Compound  Space group  Method  Shear modulus [GPa]  Young's modulus [GPa]
CsMo2O8Y  P2/c, monoclinic  DFT-r2SCAN  16  41
LiAcBi  P4/nmm  r2SCAN+rVV10  28  69